{"formula": "Ba4ZrTiSn2O12", "sg": "I4/mmm, #139", "xc": "DFT-PBE", "calculated band gap [eV]": 2.2}
{"formula": "GeSnS3Se", "sg": "P3m1, #156", "case": "(0001)-plane biaxial strain: -1.5%", "xc": "r2SCAN+D3(BJ)", "lattice constant a [Å]": 3.526, "lattice constant c [Å]": 12.05, "density [g/cm³]": 4.689, "mean distance to the nearest neighbour [Å]": 2.505, "shortest distance from Ge to its first shell of neighbours [Å]": 2.440, "longest distance from Ge to its first shell of neighbours [Å]": 2.443}
{"formula": "ordered Mg0.5Zn0.5O", "sg": "R-3m, #166", "xc": "DFT-r2SCAN", "formation energy [eV/atom]": -2.3}
{"formula": "PtMoSe4", "sg": "P2/m, #10", "case": "at a pressure of 1 GPa", "xc": "optB88-vdW", "calculated band gap [eV]": 0.0}
{"formula": "wurtzite GaSb", "sg": "P63mc, #186", "case": "at the lattice parameters of AlSb", "xc": "DFT-PBE", "shear modulus (Hill average) [GPa]": 28.11, "Young's modulus (Hill average) [GPa]": 69.16, "elastic constant C11 [GPa]": 83.49, "elastic constant C12 [GPa]": 26.34, "elastic constant C13 [GPa]": 17.00, "elastic constant C33 [GPa]": 97.27, "experiment": "unstrained GaSb (cubic, F-43m): Young's modulus = 76 GPa (298 K); unstrained GaSb (zincblende, F-43m): shear modulus = 35.4 GPa (isotropic polycrystal average)"}
{"formula": "Mn2SiWO7", "sg": "Cm, #8", "xc": "DFT-PBEsol", "remark": "doubtful", "electron effective mass [m_e]": 2.91}
{"formula": "Sc3V3Tl2C2", "sg": "P-4m2, #115", "xc": "DFT-PBEsol", "density of states within about 0.2 eV of the Fermi level [states/eV per atom]": 0.590, "spin polarisation near the Fermi level [%]": -8.55, "largest spin moment on one atom [μB]": 0.807}
{"formula": "Ni", "sg": "Fm-3m", "xc": "DFT-PBE", "remark": "doubtful: the average over energy may be far from the value at the Fermi level itself, and can even change the other way", "density of states within about 0.4 eV of the Fermi level [states/eV per atom]": 2.182}
{"formula": "orthorhombic CsAlH4", "xc": "PET-MAD-S 1.6 (machine-learned potential)", "lowest optical phonon at the zone centre (negative if imaginary) [cm⁻¹]": 30.85}
{"formula": "NaLiNb2O6", "sg": "R3, #146", "case": "-0.8% uniaxial strain parallel to [0001]", "xc": "GLLB-SC", "electron effective mass [m_e]": 1.60}
{"formula": "double perovskite MgBa2TeO6", "xc": "DFT-HSE06", "calculated smallest direct gap [eV]": 3.935}
{"formula": "rhombohedral Ba2BiTaO6", "case": "(0001)-plane biaxial strain: +0.8%", "xc": "DFT-PBEsol", "lowest optical phonon at the zone centre (negative if imaginary) [cm⁻¹]": 44.46}